DFT results

Calculations on Ni2Ge in Pnma (+4.5% shear strain between [010] and [001]) with DFT (PBE) (remark: doubtful: the average over energy may be far from the value at the Fermi level itself, and can even change the other way) yield a density of states within about 0.4 eV of the Fermi level of 0.485 states/eV per atom.
With DFT (PBEsol), we obtain for Cr4CaS8 in R-3m (spin polarisation off) (remark: doubtful) a density of states within about 0.4 eV of the Fermi level of 0.919 states/eV per atom.
With DFT (r2SCAN), we obtain for Li7ZrO6 in R3 a density of states within about 0.4 eV of the Fermi level of 0.397 states/eV per atom.
With LAK, we obtain for TaHfSi in Pnma a density of states within about 0.4 eV of the Fermi level of 0.444 states/eV per atom.
Calculations on FeSe in R-3m with DFT (r2SCAN) yield a density of states within about 0.4 eV of the Fermi level of 0.655 states/eV per atom and a largest spin moment on one atom of 3.089 μB.
Calculations on scandium monoselenide in P-3m1 (biaxially strained by +1% in the (0001) plane) with DFT (LDA) yield a density of states within about 0.4 eV of the Fermi level of 0.472 states/eV per atom.
Calculations on NbTa2VS8 in Pmmm (-3% biaxial strain parallel to (001), zero out-of-plane strain) with DFT (r2SCAN) yield a density of states within about 0.4 eV of the Fermi level of 0.430 states/eV per atom, a spin polarisation near the Fermi level of 20.59 % and a largest spin moment on one atom of 1.414 μB.
With vdW-DF2, we obtain for TaWMo2S8 in P3m1 (remark: doubtful) a density of states within about 0.4 eV of the Fermi level of 0.176 states/eV per atom.
With DFT (PBEsol), we obtain for V3TaO8 in Cmmm a density of states within about 0.4 eV of the Fermi level of 0.433 states/eV per atom, a spin polarisation near the Fermi level of 95.70 % and a largest spin moment on one atom of 1.343 μB.
With DFT (PBE), we obtain for CaMn4O8 in R-3m (+1% biaxial strain in the (0001) plane, other dimensions held) a density of states within about 0.4 eV of the Fermi level of 0.367 states/eV per atom, a spin polarisation near the Fermi level of -97.54 % and a largest spin moment on one atom of 2.490 μB.
With DFT (PBE), we obtain for spinel Ni2CoS4 (biaxially strained by -2.4% in the (001) plane) a density of states within about 0.4 eV of the Fermi level of 0.501 states/eV per atom.
With WC, we obtain for ZrHf3Se8 in Cmmm (remark: doubtful) a density of states within about 0.4 eV of the Fermi level of 0.362 states/eV per atom.
Calculations on Ti4CuLiS8 in F-43m (-1% [111] uniaxial strain) with WC (remark: doubtful) yield a density of states within about 0.4 eV of the Fermi level of 0.484 states/eV per atom.
With revPBE, we obtain for copper(II) gallate in Fd-3m (remark: not the ground state; doubtful) a density of states within about 0.4 eV of the Fermi level of 0.483 states/eV per atom.
With DFT (LDA), we obtain for Hg2Sb2Te5 in P-3m1 (P-3m1 order with 43% unlike pairs) a density of states within about 0.4 eV of the Fermi level of 0.432 states/eV per atom.
With DFT (PBE), we obtain for La10Ge3Si3 in P-62m (on the lattice of Y10Ge3Si3) a density of states within about 0.4 eV of the Fermi level of 0.912 states/eV per atom.